Calculated properties

ZrSi2GeO8 (P-1)
functional: r2SCAN
directionally averaged hole effective mass (harmonic mean): 1.621 m_0

Pd3Fe (P4/mmm)
functional: vdW-DF2
remark: not the ground state
calculated band gap: 0.00 eV
experiment: Pd3Fe (Pm-3m): band gap = 0 eV (a metal, no gap)